Computed values

| formula | space group | system | theory | remark | result |
|---|---|---|---|---|---|
| CaFeSb2 | P4/nmm, tetragonal | at 1 GPa | DFT-r2SCAN | - | mean density of states in a window of roughly ±0.2 eV centred on E_F 0.444 states/eV per atom; maximum atom-resolved spin moment 2.878 μB |
| Hf2TlN | R3m, rhombohedral | - | DFT-PBEsol | - | mean density of states in a window of roughly ±0.2 eV centred on E_F 0.382 states/eV per atom; ⟨v_F⟩ 4.411 10⁵ m/s |
| YCo2B2 | Fddd, orthorhombic | on the lattice of YIr2B2 | HISS+SOC | - | mean density of states in a window of roughly ±0.2 eV centred on E_F 0.289 states/eV per atom |
| TaMo2Se6 | Cm | -2.4% biaxial strain in the (001) plane | DFT (LDA) | - | mean density of states in a window of roughly ±0.2 eV centred on E_F 0.452 states/eV per atom |
| CuHgF5 | C2/m, monoclinic | - | WC | - | mean density of states in a window of roughly ±0.2 eV centred on E_F 0.246 states/eV per atom; spin polarization P close to the Fermi level 31.02 %; maximum atom-resolved spin moment 0.629 μB |
| PbBeSTe | R3m, rhombohedral | at 0.5 GPa | DFT-r2SCAN | - | mean density of states in a window of roughly ±0.2 eV centred on E_F 0.260 states/eV per atom |
| TaAgZn6 | P4/mmm, tetragonal | - | DFT (LDA) | - | mean density of states in a window of roughly ±0.2 eV centred on E_F 0.381 states/eV per atom |
| As2Ga2S3Te3 | R3m, rhombohedral | +1% biaxial strain in the (0001) plane, other dimensions held | rev-vdW-DF2 | doubtful: the average over energy may be far from the value at the Fermi level itself, and can even change the other way | mean density of states in a window of roughly ±0.2 eV centred on E_F 0.169 states/eV per atom |
| Ti2WAl2 | C2/m, monoclinic | - | r2SCAN+SOC | - | mean density of states in a window of roughly ±0.2 eV centred on E_F 0.655 states/eV per atom |
| ZrPdAuIn | F-43m, cubic | - | DFT (LDA) | - | mean density of states in a window of roughly ±0.2 eV centred on E_F 0.450 states/eV per atom; ⟨v_F⟩ 5.776 10⁵ m/s |
| CrMnPt4Al2 | P4/mmm, tetragonal | - | DFT-HSE06 | not the ground state | mean density of states in a window of roughly ±0.2 eV centred on E_F 0.182 states/eV per atom; spin polarization P close to the Fermi level -4.11 %; maximum atom-resolved spin moment 4.323 μB |
| HgSnBi2 | Fm-3m | at 1.5 GPa | revTPSS | doubtful | mean density of states in a window of roughly ±0.2 eV centred on E_F 0.645 states/eV per atom; ⟨v_F⟩ 8.403 10⁵ m/s |
| Pt4Cu3Al | I4/mmm | -2% biaxial strain in the (001) plane | AM05 | - | mean density of states in a window of roughly ±0.2 eV centred on E_F 0.420 states/eV per atom |
| Ca2LaPt2PdCd3 | Amm2, orthorhombic | - | DFT-r2SCAN | - | mean density of states in a window of roughly ±0.2 eV centred on E_F 0.468 states/eV per atom |
| ErTeBr | Pmmn, orthorhombic | on the lattice of ErSeBr | r2SCAN+D3(BJ) | - | mean density of states in a window of roughly ±0.2 eV centred on E_F 1.732 states/eV per atom; spin polarization P close to the Fermi level -97.06 %; maximum atom-resolved spin moment 2.902 μB |
| TiMoFe2As4 | Pm, monoclinic | on the lattice of CrMoFe2As4 | DFT-PBEsol | - | mean density of states in a window of roughly ±0.2 eV centred on E_F 0.733 states/eV per atom; spin polarization P close to the Fermi level 1.80 %; maximum atom-resolved spin moment 1.519 μB |